Computed values

Task: estimate the PBEsol+D3(BJ) result for a free-standing 2D crystal of tetragonal bismuth chloride oxide (P4/nmm) (3 layers).
Answer: ionization energy 7.48 eV

Q: What does PBE give for the (11-20) surface plane of In2CS (R3m) (11.5 Å film)?
A: The ionization energy is 4.76 eV.

Q: What does PBEsol give for the (11-20) surface plane of Al3PAs2 (P3m1) (7.9 Å film)?
A: The ionization energy is 5.51 eV.

Q: What does LDA give for a (001) film of BaCl2 (about 9 Å thick, with I for the outermost Cl)?
A: The ionization energy is 6.64 eV.

Q: What does SCAN give for a sheet of CrBr3 (R-3) (1 layer)?
A: The ionization energy is 7.09 eV.

Task: estimate the PBE+D3(BJ) result for the (110) surface plane of chalcopyrite magnesium silicon nitride (9.8 Å film).
Answer: ionization energy 5.31 eV

Q: What does PBEsol give for the (001) surface plane of cadmium oxide (P4_2/mnm) (3.6 Å film)?
A: The ionization energy is 6.12 eV.

Q: What does HSE06@PBE give for the (11-20) surface plane of ordered In0.25Ga0.25Al0.5N (P3m1) (8.1 Å film)?
A: The ionization energy is 6.24 eV.

Task: estimate the PBEsol result for a free-standing 2D crystal of Janus PtSSe (2 layers) (remark: doubtful).
Answer: ionization energy 5.53 eV

Task: estimate the HSE06@PBE result for the (11-20) surface plane of zinc silicon nitride (R3m) (9.1 Å film).
Answer: ionization energy 6.30 eV

Q: What does RPBE give for the (11-20) surface plane of InAl2P2As (P3m1) (4.0 Å film)?
A: The ionization energy is 5.61 eV.

Task: estimate the PBE result for the (10-11) surface plane of rhombohedral antimony (R-3m) (3.6 Å film).
Answer: ionization energy 4.86 eV

Q: What does PBE give for the (110) surface of Sc3In2N5 (C2/m) (9.1 Å film)?
A: The ionization energy is 3.97 eV.

Task: estimate the PBEsol result for the (11-20) surface of Pb4CdSTe4 (R3m) (4.4 Å film).
Answer: ionization energy 4.90 eV

Task: estimate the PBEsol result for a sheet of GeSiP2.
Answer: ionization energy 5.73 eV

Q: What does PBEsol give for the (010) surface plane of ordered Sn0.5Ge0.5O2 (P2_1/c) (4.9 Å film)?
A: The ionization energy is 7.57 eV.

Q: What does LDA give for the (11-20) surface plane of CuPt-type In0.5Al0.5P (6.1 Å film)?
A: The ionization energy is 5.52 eV.

Task: estimate the rVV10 result for a free-standing 2D crystal of ScBiSb2Te6 (Cm) (2 layers) (remark: doubtful).
Answer: ionization energy 5.61 eV

Task: estimate the PBE result for the (11-20) surface plane of CuPt-ordered GaAs0.5Sb0.5 (R3m) (6.4 Å film).
Answer: ionization energy 4.80 eV

As measured, MgO (Fm-3m) has an ionisation energy of 9.1 eV (UPS).
Task: estimate the HSE06 result for the (10-10) surface plane of h-magnesium oxide (15.2 Å film).
Answer: ionization energy 6.38 eV

Measurements on SnS2 (P-3m1) find an ionisation energy of 6.44 eV (single crystal, 300 K, slight surface contamination, possible band bending, XPS).
Q: What does PBE+D3 give for a free-standing 2D crystal of 4H-tin disulfide (P6_3mc) (1 layer)?
A: The ionization energy is 6.81 eV.

Task: estimate the PBEsol result for the (0001) surface plane of 2H-silicon (9.5 Å film, hydrogen-capped).
Answer: ionization energy 4.58 eV

Q: What does PBEsol give for the (11-20) surface plane of BaSrZnAs2 (P3m1) (4.4 Å film)?
A: The ionization energy is 3.04 eV.

Q: What does PBE give for the (100) surface plane of InGaAlSb3 (Imm2) (4.4 Å film)?
A: The ionization energy is 4.89 eV.